DFT results

According to r2SCAN ΔSCF on r2SCAN+rVV10 geometries, a surface Ru atom (bonded to 9 Ru, and to C of the adsorbate; 0.2 Å above the adsorbate-free surface's top heavy atom) beside intact adsorbed 1,3-dimethylimidazol-2-ylidene on clean Ru(0001) surface (adsorbed at an areal density of 0.99/nm²) (remark: its lab check passed, but had no case like this) has a BE(Ru 3d5/2) relative to the Fermi edge with single-line experimental calibration of 279.85 eV, a ΔBE(Ru 3d5/2) vs. the substrate peak of -0.15 eV, a Ru 3d5/2 core-level shift excluding final-state screening, relative to the same line of the substrate of -0.10 eV and a Ru 3d5/2 XPS shift due to final-state effects, measured from the substrate's own peak of -0.05 eV.
According to transition-state theory on rev-vdW-DF2//r2SCAN+rVV10, acetic acid adsorbed on clean (100)-oriented TiN surface (lateral cell area 1.16 nm², under 10 Pa of gas) (remark: not checked against measurements; its electronic state is in doubt) has a log10 θ_eq of the intact molecule at 250 °C, neglecting reactions of -3.1.